Calculated properties

Calculations on Cd₄PbS₄Se (R3m) with PBEsol yield a formation energy of -0.54 eV per atom.